Computed values

According to PBEsol on r2SCAN geometries, Os diffusion by exchange with a vacancy in cobalt silicide CoSi2 (space group Fm-3m) (Co-site substitutional–vacancy pair, vacancy also on the Co site) (remark: the same calculation in r2SCAN missed its lab check; an upper bound) has a Q at fixed vacancy concentration of 2.07 eV.
At the optB86b-vdW on r2SCAN geometries level, Cd migration by the vacancy mechanism in HfC (space group Fm-3m) (on Hf's site, paired with a vacancy of Hf) (remark: the same calculation in r2SCAN missed its lab check; a lower resting form isn't counted; a lower path may be missing) shows a Q at fixed vacancy concentration of 1.75 eV.
At the DFT-r2SCAN level, K migration by the vacancy mechanism in NbC (space group Fm-3m) (on Nb's site, paired with a vacancy of Nb) (remark: this method missed its lab check; may not be converged with the cell's size; an upper bound) shows a Q at fixed vacancy concentration of 3.91 eV.
At the RPBE on r2SCAN geometries level, Nb diffusion by exchange with a vacancy in molybdenum silicide MoSi2 (space group I4/mmm) (Mo-site substitutional–vacancy pair, vacancy also on the Mo site) (remark: the same calculation in r2SCAN missed its lab check; may not be converged with the cell's size; a structure wasn't relaxed in its final electronic state; an upper bound) shows a Q at fixed vacancy concentration of 5.83 eV.
At the RPBE on r2SCAN geometries level, Sb diffusion by exchange with a vacancy in titanium silicide Ti5Si3 (space group P63/mcm) (from substitutional Sb on the Ti sublattice plus an Ti vacancy, the most stable pair having Sb on an Si site) (remark: the same calculation in r2SCAN missed its lab check; an upper bound) shows a Q at fixed vacancy concentration of 1.76 eV.
According to PBEsol on r2SCAN geometries, Fe diffusion by exchange with a vacancy in RuTi intermetallic (space group Pm-3m) (Ru-site substitutional–vacancy pair, vacancy also on the Ru site) (remark: the same calculation in r2SCAN missed its lab check; an upper bound) has a Q at fixed vacancy concentration of 4.14 eV.
According to DFT-r2SCAN, Ag diffusion by exchange with a vacancy in vanadium nitride VN (space group P-6m2) (N-site substitutional–vacancy pair, vacancy also on the N site) (remark: this method missed its lab check; an upper bound) has a Q at fixed vacancy concentration of 2.43 eV.
According to PBEsol on r2SCAN geometries, Mg diffusion by exchange with a vacancy in tantalum nitride TaN (space group P-62m) (Ta-site substitutional–vacancy pair, vacancy also on the Ta site) (remark: the same calculation in r2SCAN missed its lab check; may not be converged with the cell's size) has a Q at fixed vacancy concentration of 4.48 eV.
According to PBEsol on r2SCAN geometries, Nb diffusion by exchange with a vacancy in C1 N1 Ti2 (space group I41/amd) (ordered-alloy cell, substitutional defect at Ti as a complex with a Ti monovacancy) (remark: the same calculation in r2SCAN missed its lab check) has a Q at fixed vacancy concentration of 4.60 eV.
According to RPBE on r2SCAN geometries, Zr diffusion by exchange with a vacancy in titanium boride TiB2 (space group P6/mmm) (Ti-site substitutional–vacancy pair, vacancy also on the Ti site) (remark: the same calculation in r2SCAN missed its lab check; may not be converged with the cell's size) has a Q at fixed vacancy concentration of 6.12 eV.
According to RPBE on r2SCAN geometries, Ta diffusion by exchange with a vacancy in C2 Si1 Ti3 (space group P63/mmc) (from substitutional Ta on the Si sublattice plus an Si vacancy, the most stable pair having Ta on an Ti site) (remark: the same calculation in r2SCAN missed its lab check) has a Q at fixed vacancy concentration of 1.09 eV.
At the optB86b-vdW on r2SCAN geometries level, Fe diffusion by exchange with a vacancy in vanadium aluminum carbide V2AlC (space group P63/mmc) (Al-site substitutional–vacancy pair, vacancy also on the Al site) (remark: the same calculation in r2SCAN missed its lab check) shows a Q at fixed vacancy concentration of 0.97 eV.
At the DFT-r2SCAN level, Zr diffusion by exchange with a vacancy in titanium silicide TiSi (space group Pnma) (on the Ti site, paired with a V_Ti, axes b < c < a) (remark: this method missed its lab check) shows a Q at fixed vacancy concentration of 3.42 eV.
At the DFT-r2SCAN level, Cu diffusion by exchange with a vacancy in OsAl intermetallic (space group Pm-3m) (Al-site substitutional–vacancy pair, vacancy also on the Al site) (remark: this method missed its lab check; an upper bound; a lower path may be missing) shows a Q at fixed vacancy concentration of 3.24 eV.
At the optB86b-vdW on r2SCAN geometries level, Ir diffusion by exchange with a vacancy in RhAl intermetallic (space group Pm-3m) (Rh-site substitutional–vacancy pair, vacancy also on the Rh site) (remark: the same calculation in r2SCAN missed its lab check) shows a Q at fixed vacancy concentration of 3.95 eV.
At the PBEsol on r2SCAN geometries level, Fe diffusion by exchange with a vacancy in IrAl intermetallic (space group Pm-3m) (Al-site substitutional–vacancy pair, vacancy also on the Al site) (remark: the same calculation in r2SCAN missed its lab check) shows a Q at fixed vacancy concentration of 2.87 eV.
According to PBEsol on r2SCAN geometries, W diffusion by exchange with a vacancy in palladium silicide Pd2Si (space group P-62m) (Pd-site substitutional–vacancy pair, vacancy also on the Pd site) (remark: the same calculation in r2SCAN missed its lab check) has a Q at fixed vacancy concentration of 1.49 eV.
According to DFT-r2SCAN, Ca diffusion by exchange with a vacancy in molybdenum phosphide MoP (space group P-6m2) (Mo-site substitutional–vacancy pair, vacancy also on the Mo site) (remark: this method missed its lab check; a structure wasn't relaxed in its final electronic state) has a Q at fixed vacancy concentration of 3.71 eV.
At the optB86b-vdW on r2SCAN geometries level, Ag diffusion by exchange with a vacancy in tantalum aluminum carbide Ta2AlC (space group P63/mmc) (Al-site substitutional–vacancy pair, vacancy also on the Al site) (remark: the same calculation in r2SCAN missed its lab check) shows a Q at fixed vacancy concentration of 0.76 eV.
According to optB86b-vdW on r2SCAN geometries, Fe diffusion by exchange with a vacancy in tantalum silicide TaSi2 (space group P6222) (Ta-site substitutional–vacancy pair, vacancy also on the Ta site) (remark: the same calculation in r2SCAN missed its lab check; an upper bound; a lower path may be missing) has a Q at fixed vacancy concentration of 5.00 eV.
At the DFT-r2SCAN level, Cu diffusion by exchange with a vacancy in NbAl3 intermetallic (space group I4/mmm) (Al-site substitutional–vacancy pair, vacancy also on the Al site) (remark: this method missed its lab check) shows a Q at fixed vacancy concentration of 1.72 eV.
At the PBEsol on r2SCAN geometries level, Mg diffusion by exchange with a vacancy in ScAl intermetallic (space group Pm-3m) (Al-site substitutional–vacancy pair, vacancy also on the Al site) (remark: the same calculation in r2SCAN missed its lab check; the whole cell distorts, so it may depend on the cell's size; an upper bound) shows a Q at fixed vacancy concentration of 2.73 eV.
According to DFT-r2SCAN, Na diffusion by exchange with a vacancy in rhodium silicide RhSi (space group Pnma) (at a Si lattice site with a paired Si vacancy, cell axes ordered b < a < c) (remark: this method missed its lab check) has a Q at fixed vacancy concentration of 0.64 eV.
According to PBEsol on r2SCAN geometries, Re diffusion by exchange with a vacancy in tantalum boride TaB2 (space group P6/mmm) (Ta-site substitutional–vacancy pair, vacancy also on the Ta site) (remark: the same calculation in r2SCAN missed its lab check) has a Q at fixed vacancy concentration of 5.16 eV.